| Crystal | Case | Functional | Remark | Result |
|---|---|---|---|---|
| amorphous SiO2 surface model (OH coverage = 4.1 nm⁻²) | band of the antisymmetric C-H stretch of CH3 bonded to N (the 3rd highest in wavenumber of 3 such; 2 modes per cell) at the reacting site after the step O-H* + O-Hf(C5H5)(NMe2)2* → (O)2Hf(C5H5)(NMe2)* + HNMe2 (earlier: HfCp(NMe2)3 binds at O-H and loses NMe2 as HNMe2), simulation cell of 1.5 nm² | PBEsol | not checked against measurements; one small patch, and a learned potential made the glass; the product may have lower forms | surface-normal component of the infrared intensity per cell 19 km/mol |
| Si(001)-2×1 with all other surface sites capped by H | band of the twist of SiH2 bonded to two Si (mixed with the rock of SiH3 bonded to Si; wag of SiH2 bonded to two Si; one mode per cell) at the reacting site after the step Si2H6(g) → Si2H5* + H* (at the two atoms of one dimer (bare Si and bare Si)), simulation cell of 2.4 nm² | PBEsol | not checked against measurements; the product may have lower forms; rough, from few k-points | per-cell infrared absorption intensity summed over x and y in the surface plane 110 km/mol |